Calculated properties

| formula | case | functional | remark | ¹⁷O NMR quadrupolar coupling parameter C_Q [MHz] |
|---|---|---|---|---|
| InGaZnO4 (amorphous, low density, 5.53 g/cm³) | O atom (bonded to 3 In and 1 Ga; 3.63 Å from the defect) at an O vacancy (charge +2; the missing O was bonded to 3 In and 1 Ga; nearest metals Ga at 2.1 Å, In at 2.3 Å, In at 2.6 Å, In at 2.6 Å and Ga at 3.3 Å) | LAK on r2SCAN geometries | such values missed their lab check; a learned potential made the glass; includes a lasting rearrangement of the glass | 1.50 |